First-principles data

OsO2Cl2, iodine incorporated on the chlorine sublattice in a sheet, 1 in 8 by HISS (remark: doubtful) => total spin moment ms of the cell 7.5 μB, largest on-site spin moment 0.977 μB
tetragonal Al2AgMn (P4/mmm), (110) surface, 9.8 Å film by GGA-PBEsol (remark: doubtful) => density of states N(E) averaged over approximately EF ± 0.2 eV 0.424 states/eV per atom, spin polarisation near the Fermi level -14.02 %
AlYO3, thin film exposing the (010) face, about 11 Å thick (on the ordered crystal's own axes), with Se for the outermost O by HSE => EA 4.14 eV
rhombohedral SiSb2Te4 (R-3m), two-dimensional (2D) nanosheet, 1 layer by optPBE-vdW => EA 4.29 eV
orthorhombic Ta3HfSi2 (Fmm2) by GGA-PBEsol (remark: without LO-TO splitting) => highest optical phonon frequency at Γ 419 1/cm
monoclinic FeSrO2Cl (C2/m), neutral hydrogen interstitial, 30-atom cell by LDA+U (remark: not the ground state) => total spin moment ms of the cell 29 μB, largest on-site spin moment 4.210 μB
monoclinic Al2In3N3As2 (Cm), neutral vacant indium site (site 2 of 3), 30-atom cell by HSE => density of states N(E) averaged over approximately EF ± 0.4 eV 0.231 states/eV per atom
monoclinic Mo3S3SeTe2 (Cm), neutral tellurium-on-sulfur antisite defect (site 2 of 2), 36-atom cell, from the pure elements by r2SCAN+D3(BJ) => E_form 1.41 eV